{"compound": "Li2CaGeSe4", "space_group": "I-42m", "method": "PBEsol", "remark": "doubtful", "εs": 14.0}
{"compound": "GaAl2As3", "space_group": "P3m1", "method": "HSE06", "calculated smallest direct gap [eV]": 1.905}